At the LAK on r2SCAN geometries level, a Ga atom (bonded to 5 O at 1.91 to 1.97 Å) in amorphous Ga-Zn-O with Ga:Zn = 2:1 (pristine, quenched model 4) (remark: such values missed their lab check; a learned potential made the glass; the sign means little, as η is near 1) shows a C_Q (e²qQ/h) of ⁷¹Ga of -12.7 MHz.

At the r2SCAN with semicore states level, a Ga atom (bonded to 4 O at 1.82 to 1.93 Å) (the lower in coupling of 2 such) in amorphous In-Ga-Zn oxide (In:Ga:Zn = 1:2:1) (defect-free, quenched sample 7) (remark: such values missed their lab check; a learned potential made the glass) shows a C_Q (e²qQ/h) of ⁷¹Ga of -12.1 MHz.